Si$_{3}$N$_{4}$ (amorphous, with F and NH, rearranged), one impact of a neutral 25 eV Cl atom, perpendicular incidence, path 1.77 Å from H lying 0.7 Å above the top and 1.30 Å from N lying at the top itself, slab temperature 0 K; r²SCAN molecular dynamics (remark: one trajectory, not a mean; a learned potential made the glass); largest kinetic energy acquired by a recoiling N atom of the target 3.69 eV; largest kinetic energy acquired by a recoiling F atom of the target 1.08 eV; largest kinetic energy acquired by a recoiling H atom of the target 0.92 eV